Computed values

DFT (PBEsol) predicts that monoclinic Li2GaAlO4 [C2/m] has a mean bond length between the Li site and its 6 nearest neighbours of 2.122 angstrom.
DFT (PBEsol) predicts that monoclinic lithium indium tungstate [P2] has a mean bond length between the Li site and its 6 nearest neighbours of 2.213 angstrom.
PBE+D3(BJ) predicts that monoclinic LiAsBr4 [C2/m] has a mean bond length between the Li site and its 6 nearest neighbours of 2.692 angstrom.